Computed values

## GaP (F-43m), Si on Ga's site at the P core of the Lomer edge dislocation, Burgers vector 1/2⟨110⟩, line along ⟨110⟩, glide plane (001), core structure: 5/7 ring, one defect per 15.4 Å of line
DFT-r2SCAN results
remark: the crystal between the cell's cores is strongly sheared
shortest interatomic distance from Si in the bulk crystal (charge state +1): 2.29 Å
q_Löwdin(Si), bulk, defect charge +1: 0.47 e